r2SCAN meta-GGA run on ScAu2Al2 intermetallic (C2/m, monoclinic), NSP calculation finished: ρ_calc = 9.31 g cm⁻³, cohesive energy = 4.27 eV/atom, DOS(EF) = 0.334 per eV per atom
r2SCAN+U run on potassium iron gallium oxide (K4Fe3GaO8) (Cc, monoclinic) finished: ρ_calc = 3.57 g cm⁻³, E_compound − E_competing phases = 29 meV atom⁻¹
r2SCAN meta-GGA run on platinum aluminum oxide (Pt3AlO2) (P-3m1, trigonal) finished: ρ_calc = 14.83 g cm⁻³, E_compound − E_competing phases = 38 meV atom⁻¹, cohesive energy = 5.82 eV/atom, DOS(EF) = 0.68 per eV per atom
r2SCAN+U run on bismuth nickel manganese oxide (Bi2NiMnO6) (R3, rhombohedral) finished: ρ_calc = 8.80 g cm⁻³, E_compound − E_competing phases = 17 meV atom⁻¹
r2SCAN+U+rVV10 run on cesium manganese chloride (Cs2MnCl6) (Fm-3m, cubic) finished: ρ_calc = 3.44 g cm⁻³, E_compound − E_competing phases = -50 meV atom⁻¹
r2SCAN+U run on GaTi3O6 (P-1) finished: ρ_calc = 4.27 g cm⁻³, E_compound − E_competing phases = 128 meV atom⁻¹
r2SCAN+rVV10 run on GeMoSe5 (P-1, triclinic) finished: ρ_calc = 5.08 g cm⁻³, E_compound − E_competing phases = 20 meV atom⁻¹, cohesive energy = 3.80 eV/atom
r2SCAN meta-GGA run on indium tin silicide (In2Sn3Si2) (P1, triclinic) finished: ρ_calc = 5.30 g cm⁻³, E_compound − E_competing phases = 73 meV atom⁻¹, cohesive energy = 3.34 eV/atom, DOS(EF) = 0.24 per eV per atom
r2SCAN meta-GGA run on magnesium boride (Mg5B2) (Cmmm, orthorhombic) finished: ρ_calc = 2.03 g cm⁻³, E_compound − E_competing phases = 113 meV atom⁻¹, cohesive energy = 2.96 eV/atom, DOS(EF) = 0.25 per eV per atom
r2SCAN meta-GGA run on strontium platinum telluride (Sr3PtTe4) (P-1, triclinic) finished: ρ_calc = 5.86 g cm⁻³, E_compound − E_competing phases = 273 meV atom⁻¹, cohesive energy = 3.87 eV/atom
r2SCAN+rVV10 run on BP3O6N2 (C2, monoclinic) finished: ρ_calc = 2.90 g cm⁻³, E_compound − E_competing phases = 22 meV atom⁻¹, cohesive energy = 5.54 eV/atom
r2SCAN meta-GGA run on gallium zirconium oxide (Ga2ZrO5) (P2/c, monoclinic) finished: ρ_calc = 6.36 g cm⁻³, E_compound − E_competing phases = 37 meV atom⁻¹, cohesive energy = 5.87 eV/atom
r2SCAN+rVV10 run on iron iridium gallium boride (Fe3Ir3Ga2B) (Fmm2, orthorhombic) finished: ρ_calc = 12.88 g cm⁻³, E_compound − E_competing phases = 155 meV atom⁻¹, cohesive energy = 5.74 eV/atom, DOS(EF) = 0.35 per eV per atom
r2SCAN meta-GGA run on iron indium silicide (FeIn2Si) (P21/m, monoclinic) finished: ρ_calc = 7.03 g cm⁻³, cohesive energy = 3.63 eV/atom, DOS(EF) = 0.31 per eV per atom
r2SCAN+rVV10 run on KSbS2 (C2/c) finished: ρ_calc = 3.26 g cm⁻³, E_compound − E_competing phases = -24 meV atom⁻¹, cohesive energy = 3.34 eV/atom; vs expt.: density = 3.19 g/cm³ (direct density measurement)
r2SCAN meta-GGA run on indium zirconium nitride (InZrN) (P3m1, trigonal) finished: ρ_calc = 7.27 g cm⁻³, E_compound − E_competing phases = 161 meV atom⁻¹, cohesive energy = 5.43 eV/atom, DOS(EF) = 0.26 per eV per atom
r2SCAN meta-GGA run on Hf4MnSb2 (I4/mcm) finished: ρ_calc = 10.84 g cm⁻³, E_compound − E_competing phases = 13 meV atom⁻¹, cohesive energy = 5.29 eV/atom, DOS(EF) = 0.54 per eV per atom
r2SCAN meta-GGA run on Li2Sc3P3S (R3m, rhombohedral) finished: ρ_calc = 2.85 g cm⁻³, E_compound − E_competing phases = 84 meV atom⁻¹, DOS(EF) = 0.07 per eV per atom
r2SCAN meta-GGA run on strontium hafnium tin sulfide (SrHfSnS5) (P21/c, monoclinic) finished: ρ_calc = 4.03 g cm⁻³, E_compound − E_competing phases = 130 meV atom⁻¹, cohesive energy = 4.64 eV/atom
r2SCAN meta-GGA run on TaPt3 intermetallic (Pm-3m, cubic) finished: ρ_calc = 20.32 g cm⁻³, E_compound − E_competing phases = 200 meV atom⁻¹, cohesive energy = 6.82 eV/atom, DOS(EF) = 1.31 per eV per atom
r2SCAN meta-GGA run on copper zinc oxide (Cu2Zn3O4) (Pca21, orthorhombic) finished: ρ_calc = 5.97 g cm⁻³, E_compound − E_competing phases = 38 meV atom⁻¹, cohesive energy = 3.84 eV/atom, DOS(EF) = 0.02 per eV per atom
r2SCAN+rVV10 run on CsMn2SbBr2 (P-1, triclinic) finished: ρ_calc = 4.44 g cm⁻³, E_compound − E_competing phases = 110 meV atom⁻¹, cohesive energy = 3.24 eV/atom, DOS(EF) = 0.09 per eV per atom
DFT (PBEsol) run on PrPtPb intermetallic (F-43m, cubic) finished: ρ_calc = 11.35 g cm⁻³, E_compound − E_competing phases = 100 meV atom⁻¹, DOS(EF) = 2.26 per eV per atom
r2SCAN+rVV10 run on Sn3Bi2 (I4/mmm) finished: ρ_calc = 9.02 g cm⁻³, E_compound − E_competing phases = 179 meV atom⁻¹, cohesive energy = 2.92 eV/atom, DOS(EF) = 0.52 per eV per atom